DFT results

Task: estimate the r2SCAN result for the (116) surface of Cd2TeS [P-4m2].
Answer: surface formation energy 0.32 J m⁻²

Task: estimate the PBE0 result for Br3F13Sr2 [P-1, triclinic].
Answer: calculated energy band gap 6.17 eV

Q: What does HSE06 give for gadolinium metaborate [Cc, monoclinic]?
A: The calculated minimum vertical gap between the valence and conduction bands is 6.52 eV.

Task: estimate the HSE06 result for Dy6O12TiZn [Cm, monoclinic] (remark: 4f levels left out).
Answer: calculated minimum vertical gap between the valence and conduction bands 5.24 eV and calculated band gap including spin-orbit coupling 5.14 eV

Q: What does r2SCAN+rVV10 give for hafnium oxysulfide [P4/nmm, tetragonal]?
A: The bulk elastic modulus is 192 GPa.

Task: estimate the r2SCAN result for As2B5O26P4PtV [P2, monoclinic].
Answer: magnetization M 0.00 μB per atom

Q: What does r2SCAN give for a (110)-oriented Cl4CsGa2LiS2 surface [C2/c, monoclinic] (remark: perhaps lowered by a distortion)?
A: The surface formation energy is 0.09 J m⁻².

Experimentally, WTe2 (Pmn21) has a density of 9.43 g/cm³.
Task: estimate the r2SCAN+D4 result for 2H-tungsten(IV) telluride [P6_3/mmc, hexagonal].
Answer: crystal density 9.38 g/cc